Task: estimate the transition-state theory on HSE06-D3(BJ)//r²SCAN+rVV10 with a ωB97M-V cluster correction result for the reaction O-Ti(OtBu)3* + H2O → O-Ti(OH)(OtBu)2* + tBuOH (co-reactant's ligand exchange; following O-H* + Ti(OtBu)4 → O-Ti(OtBu)3* + tBuOH; the grafted Ti is bonded to one O of the surface) on α-cristobalite SiO2(101) with 4.9 single silanols per nm² (1.63 nm² cell) (remark: r2SCAN+rVV10 missed its lab check on barriers; a higher saddle may lie on the way; the products lie above the transition state).
Answer: log10 of the rate constant of crossing the barrier in s⁻¹ (from the adsorbed state, 300 °C) 6.3 and log10 of the rate constant of crossing the barrier in s⁻¹ (from the adsorbed state, 400 °C) 7.1

Task: estimate the transition-state theory on r²SCAN+rVV10 result for the reaction Ge-H* + ZnEt2 → Ge-ZnEt* + C2H6 (ligand exchange on a hydrogen-ended surface) on Ge(111), with one H on each top Ge atom (1.25 nm² cell) (remark: not checked against measurements).
Answer: log10 of the rate constant of crossing the barrier in s⁻¹ (from the adsorbed state, 300 °C) 3.9 and log10 of the rate constant of crossing the barrier in s⁻¹ (from the adsorbed state, 400 °C) 5.2